At the r²SCAN+rVV10 level, the reaction O-GaMe2* + H2O + H2O → O-GaMe(OH)* + CH4 + H2O (co-reactant's ligand exchange; following O-H* + GaMe3 → O-GaMe2* + CH4; the grafted Ga is bonded to one O and one OH of the surface) on α-cristobalite SiO2(101) with 4.9 single silanols per nm² (1.63 nm² cell) shows a d(H–O) at the TS (bond formed) of 1.00 Å, a d(H–C) at the TS (bond formed) of 1.41 Å, a d(Ga–O) at the TS (bond formed) of 1.89 Å, a transition-state interatomic distance of the O–H bond broken in the reaction, smaller of two values of 1.25 Å, a R(O-H) in the transition-state geometry, longer of the two bonds broken of 1.65 Å and a transition-state interatomic distance of the Ga–C bond broken in the reaction of 2.13 Å.